Calculated properties

- orthorhombic CaPbHf$_{2}$O$_{6}$ in Amm2, orthorhombic: PBEsol volume 13.4 Å³ per atom
- In4Se3S in P3m1: MACE-MPA-0+D3(BJ) (machine-learned potential) volume 29.6 Å³ per atom
- orthorhombic Ta$_{2}$W$_{3}$Ge$_{2}$Si$_{8}$ in Fmm2, orthorhombic: MACE-MPA-0 (machine-learned potential) volume 14.1 Å³ per atom
- hexagonal MoSiC$_{2}$ in P6$_{3}$mc, hexagonal, biaxial ε$_{∥}$ = +1%, (0001) plane: PBEsol volume 11.7 Å³ per atom
- tetragonal CsPbBr$_{2}$I in P4/mmm, tetragonal, uniaxial strain ∥ [110]: -0.8%: PBEsol volume 43.4 Å³ per atom
- rhombohedral Y$_{2}$Sc$_{2}$GaN$_{5}$ in R3m, rhombohedral: PBE volume 12.4 Å³ per atom
- orthorhombic ZrAl$_{2}$Sn in Pmm2, orthorhombic, uniaxial strain ∥ [100]: -1%: PBE volume 20.1 Å³ per atom
- rhombohedral TaVCSi in R3m, rhombohedral, pressurized to 15 GPa: PET-OMat-S (machine-learned potential) volume 12.0 Å³ per atom
- AgAsSSe in P21/m: PBEsol volume 19.3 Å³ per atom
- tetragonal Co$_{6}$SnGeC$_{2}$ in P4/mmm, tetragonal: PET-OMat-S (machine-learned potential) volume 10.9 Å³ per atom
- monoclinic CdSnGe$_{2}$O$_{7}$ in C2, monoclinic: r2SCAN volume 13.0 Å³ per atom
- trigonal AuCuSnBi in P3m1, trigonal: PBEsol volume 21.7 Å³ per atom